S in place of one Mo atom 1.7 Å below the Si-terminated hexagonal MoSi2(10-11) surface (S relaxes off the site) was studied in rev-vdW-DF2 (remark: this method missed its lab check on pure metals; metastable, as the impurity lies lower away from the site), where its substitution energy (S taken from gaseous H2S minus H2, Mo returned to solid Mo) equals 1.15 eV and its segregation energy (from the like site 4.6 Å deep, negative if this site is favored) equals -2.55 eV. Within RPBE on rescaled rev-vdW-DF2 geometries, a single Mo_Si substitutional defect in the first atomic layer of C54-TiSi2(131) with mixed Si/Ti termination (unit cell with a < b < c) (remark: the same calculation in rev-vdW-DF2 missed its lab check on pure metals) is found to have a substitution energy (Mo taken from solid Mo, Si returned to solid Si) of 1.62 eV and a segregation energy (from the like site 4.6 Å deep, negative if this site is favored) of -0.02 eV. one bromine atom incorporated on the ruthenium sublattice of RuAl at 4.2 Å below the Al/Ru-terminated (110) face was studied in BEEF-vdW on rescaled rev-vdW-DF2 geometries (remark: the same calculation in rev-vdW-DF2 missed its lab check on pure metals), where its substitution energy (Br taken from gaseous HBr minus ½ H2, Ru returned to solid Ru) equals 3.79 eV. Within rev-vdW-DF2, substitutional Rh on one Al site 5.4 Å below the Al-terminated Al3Ti(110) surface (remark: this method missed its lab check on pure metals) is found to have a substitution energy (Rh taken from solid Rh, Al returned to solid Al) of -0.27 eV. Within PBEsol on r2SCAN geometries, Ga-for-W substitution in amorphous W36Si14N50 (sample mean, one value per site) (remark: not checked against measurements; a learned potential made the glass; the glass settled further at some sites) is found to have a substitution energy (against bulk Ga and bulk W) of 0.24 eV. Cu substituting for one Ru atom in the first layer of the Ru(10-11) surface was studied in RPBE on rescaled rev-vdW-DF2 geometries (remark: the same calculation in rev-vdW-DF2 missed its lab check on pure metals), where its substitution energy (Cu taken from solid Cu, Ru returned to solid Ru) equals -0.15 eV and its segregation energy (from the like site 4.4 Å deep, negative if this site is favored) equals -0.99 eV.